DFT results

| formula | system | method | remark | IAO partial charge on C in the ground state [e] |
|---|---|---|---|---|
| SiO2/4H-SiC structure with polar interfaces | C atom (bonded to 1 H at 1.10 Å and 3 Si at 1.86 to 1.87 Å; bonded to the added H; 1.0 Å into the 4H-SiC from the interface at the Si face (0001) of 4H-SiC) at a Si vacancy with added 2 H (charge 0; 3.0 Å into the 4H-SiC from the interface at the Si face (0001) of 4H-SiC) in a stack | HSE | one small model of the interface | -1.02 |